Formula; Space group; Case; Functional; Remark; Result
CsFeF₆ (cesium iron fluoride); R3̄m; -; rSCAN; doubtful; m_e* 7.83 m0
intermetallic HfNbMo₂; Pm; lattice fixed to that of TiNbMo₂; PBEsol; -; "electron-phonon coupling constant λ 0.606; conduction-electron mean free path at 300 K 5.955 nm"
intermetallic Zr₃Cu₄Ga₂; P6̄2m; -; PET-MAD-S 1.6 (machine-learned potential); -; lowest Γ-point phonon frequency excluding acoustic modes (imaginary reported as negative) 88.43 cm⁻¹
intermetallic Ti₄Ru₃Al; Pmmm; -; HSE12s+SOC; -; electronic DOS in a window of about ±0.2 eV centered on the Fermi energy 0.349 states/eV per atom
intermetallic Mg₂YPd₂; I4/mmm; -; r2SCAN; -; average volume per atom 20 A^3/atom
TiAl; Cmcm; -; MACE-MPA-0 (machine-learned potential); -; average volume per atom 16 A^3/atom
YHOSe; P2₁/m; (001) in-plane biaxial strain of -3%; MACE-MPA-0+D3(BJ) (machine-learned potential); -; lowest Γ-point phonon frequency excluding acoustic modes (imaginary reported as negative) 81.10 cm⁻¹
RhAg4; I4/m; -; PBEsol; -; Debye temperature Θ_D from the average sound velocity 269.4 K
intermetallic Hf₂ZrGa₃Al₆; Fmmm; -; HSE06; -; "electronic DOS in a window of about ±0.4 eV centered on the Fermi energy 0.247 states/eV per atom; Voigt–Reuss–Hill shear modulus 91.48 GPa; Young's modulus (Voigt–Reuss–Hill average) 215.7 GPa; maximum zone-centre vibrational frequency of the computational cell 336.2 cm⁻¹; energy of mixing ΔE_mix (reference states: HfGaAl₂ and ZrGaAl₂, both in space group I4/mmm) -0.22 meV/atom; Poisson's ratio (Voigt–Reuss–Hill average) 0.179"
L12 Ni₃Co; -; (001) in-plane biaxial strain of +2.4%; HSE06; "doubtful: the cells may be in different spin or electronic states, so their differences needn't come from the stated change; without LO-TO splitting"; top zone-centre optical mode 302 cm⁻¹
LaPt₅P (lanthanum platinum phosphide); P4/mmm; -; r2SCAN; -; electronic DOS in a window of about ±0.2 eV centered on the Fermi energy 0.360 states/eV per atom
YScInN₃ (yttrium scandium indium nitride); Imm2; (001) in-plane biaxial strain of -1%; r2SCAN; -; "lattice parameter a 3.294 Å; unit-cell parameter b 4.680 Å; c-axis lattice parameter 9.950 Å; ρ_calc 6.294 g/cm3; average nearest-neighbor distance 2.293 Å; shortest Y–X distance (X in the first shell) 2.343 Å"
Tl₂SeSO₅; P1; -; LDA; -; m_e* 2.09 m0
Sr₂IrH₅ (strontium iridium hydride); I4mm; -; PBEsol; doubtful; static dielectric constant 14
Sr₄ZrPb₃O₁₂ (strontium zirconium lead oxide); P1̄; (010) in-plane biaxial strain of -1.6%; r2SCAN; without LO-TO splitting; top zone-centre optical mode 704 cm⁻¹
BeZn2SeTe2; P63mc; -; LDA; -; average volume per atom 23 A^3/atom